{"compound": "low-density amorphous InGaZnO4 (4.75 g/cm³)", "system": "O atom (bonded to 1 Ga and 3 Zn; to 1 Ga and 2 Zn without the defect; 3.58 Å from the defect) at interstitial H (charge -1; as a hydroxyl; nearest metals Zn at 2.6 Å, Zn at 2.7 Å, In at 3.0 Å, Ga at 3.5 Å and In at 3.8 Å)", "method": "r2SCAN meta-GGA", "remark": "not checked against measurements; a learned potential made the glass; the structure isn't a minimum in HSE06; metals trap two of the electrons, and in HSE06 such forms are almost never as stable as charge +1; includes a lasting rearrangement of the glass; without the cell's charged background, about 0.2 eV higher per unit of positive charge; with the core hole its sign may differ", "initial-state ΔBE(O 1s) vs. the O mean in the defect-free film [eV]": 0.25, "change in the atom's initial-state O 1s binding energy on introducing the defect [eV]": 0.91}
{"compound": "TaSi2 (tantalum disilicide)", "space_group": "P6222", "system": "Hf-on-Si substitution (HfSi)", "method": "PBEsol on r²SCAN geometries", "remark": "not checked against measurements", "dissolution energy of Hf with elemental bulk Hf and Si as reference states [eV]": 1.95}
{"compound": "reaction O2* → 2 O* on Si/Ti-terminated C54-TiSi2(131) (axes a < b < c)", "method": "optB88-vdW//rev-vdW-DF2", "remark": "the same calculation in rev-vdW-DF2 missed its lab check; it probably has a faster way to split; no saddle, as the path falls straight to the products; the top lies below the separated reactants or products", "ΔE_max of the proposed path vs. adsorbed reactant [eV]": -0.06, "E_max(proposed path) − E(gas-phase reactant) [eV]": -3.34}
{"compound": "fluorinated β-Ga2O3(010), with 11.6 F per nm²", "system": "ligand transfer F* + SiHCl(CH3)2 → H* + SiFCl(CH3)2, which hands H to a top Ga atom (originally bonded to 3 F and 2 O), 1.37 nm² cell", "method": "HSE06-D3(BJ)//r²SCAN+rVV10", "remark": "not checked against measurements; the surface is metastable, as it has a lower form", "lowest bound-state energy found, referenced to the separated reactants [eV]": -1.87, "reaction energy from the most stable bound state found to the separated products [eV]": 1.08}
{"compound": "HI* to H* + I* step over Si-terminated tetragonal MoSi2(112) pre-covered by I at 6.5 per nm²", "system": "1.24 nm² surface supercell", "method": "rev-vdW-DF2", "remark": "this method missed its lab check on clean surfaces' barriers; the surface itself rearranges; the layer has a lower arrangement that the search missed", "activation barrier relative to the adsorbed reactant [eV]": 0.31}
{"compound": "MoN", "space_group": "Pnma", "system": "Cl migration by the interstitial mechanism, at rest Cl takes a site of N and pushes that atom out, in the slowest direction, along [001]", "method": "r²SCAN+rVV10 + harmonic transition-state theory on rescaled r²SCAN geometries and vibrations", "remark": "not checked against measurements; the small cell strains the interstitial, raising its energy; the small cell strains the saddle, raising its energy; an unconverged hop may be higher; a lower path may have been missed; most of the impurity would be trapped at vacancies, so a measured diffusivity would be lower", "log10 of the diffusion coefficient in m²/s at 100 °C": -75.8, "log10 of the diffusion coefficient in m²/s at 400 °C": -44.9, "log10 of the diffusion coefficient in m²/s at 800 °C": -30.6, "apparent activation energy of the diffusion coefficient at 400 °C [eV]": 5.14, "log10 of the diffusion pre-exponential factor D_0 (m²/s) at 400 °C": -6.4}
{"compound": "clean (010) face of orthorhombic NiSi (Pnma, shortest axis b)", "system": "surface Ni atom (bonded to 5 Si, and to Zn of the adsorbate; 0.1 Å below the adsorbate-free surface's top heavy atom) beside intact adsorbed ZnEt2, surface concentration Γ = 0.44 nm⁻²", "method": "PBEsol ΔSCF on r²SCAN+rVV10 geometries", "remark": "its lab check passed, but had no case like this; the thin slab distorts; the surface is metastable, as it has a lower form; at best metastable, as a reacted form is lower", "Ni 2p3/2 binding energy shift relative to the substrate peak [eV]": -0.70}
{"compound": "Si0.5Ge0.5(100)-(2×1), with one F on each dimer atom", "system": "etch step (*GeF)(*Si)2SiF + F2(g) → (*GeF)(*Si)SiF2 + *SiF (F2 breaking the Si-Si back bond), at the Si that starts bonded to F at 1.59, Si at 2.35, Si at 2.35 and Ge at 2.47 Å, whose 2.35 Å bond breaks, 1.22 nm² cell", "method": "r²SCAN+rVV10", "remark": "not checked against measurements; one random arrangement of the alloy", "energy change on forming the product from the separated reactants [eV]": -7.37}
{"compound": "bare Rh(111)", "system": "C atom (bonded to 2 H and 2 C) of intact adsorbed CpH, coverage 1.01 per nm²", "method": "r²SCAN+rVV10", "C-H bond length (min) [Å]": 1.10, "maximum bond distance r_max(C–H) [Å]": 1.11, "d_min(C–C) [Å]": 1.51, "maximum C–C bond length [Å]": 1.53, "height along the surface normal, measured from the adsorbate-free slab's topmost heavy atom [Å]": 2.6}
{"compound": "[Ca(SO4)(H2O)7] = [Ca(SO4)(OH)(H2O)5]⁻ + H2O + H⁺ in water", "system": "ligand, in any protonation state: sulfate", "method": "ωB97M-V/SMD//B3LYP-D4 with 12 explicit outer waters", "remark": "this method missed its lab check; the method's mean absolute error on like measurements is 1.6 log units", "pKa (25 °C)": 13.8, "standard Gibbs energy of reaction (Δ_rG°) at 25 °C [kJ mol⁻¹]": 78.8}
{"compound": "breakup of surface-bound HCOOH into adsorbed HCO and OH fragments on the (0001) face of ruthenium already carrying 2.9 CH2CHCH2 per square nanometer", "system": "1.02 nm² surface supercell", "method": "harmonic transition-state theory on rev-vdW-DF2", "remark": "this method missed its lab check on clean surfaces' barriers; an adsorbed state may be short-lived", "log10 of the site-normalized backward rate constant in s⁻¹ at unit coverages, 300 °C": 5.5}
{"compound": "single-layer WSe2 with an amorphous HfO2 overlayer", "system": "O atom (bonded to 1 H at 0.96 Å and 2 Hf at 2.13 Å; bonded to the added H; 1.6 Å into the amorphous HfO2 from the interface) at an O vacancy with added H (charge +3; 0.9 Å into the amorphous HfO2 from the interface) in a stack", "method": "r²SCAN ΔSCF on HSE06+D3(BJ) geometries", "remark": "atoms' shifts narrowly missed their lab check; one small model of the interface; includes a wider rearrangement of the stack; an unsure alignment; atoms move off their sites; the passivant doesn't stay bonded at the defect", "core-level shift (CLS) of O 1s from its mean binding energy inside the pristine (defect-free) amorphous HfO2 [eV]": 2.13}